Computed values

## Cs2Li2RhO4 (Immm), biaxially strained by +2% in the (001) plane
PBEsol results
density of states within about 0.2 eV of the Fermi level: 0.388 states/eV per atom
spin polarisation near the Fermi level: -90.89 %
largest spin moment on one atom: 0.537 μB
energy relative to the unstrained cell: 4.818 meV/atom
mean in-plane stress, positive in tension: 2.723 GPa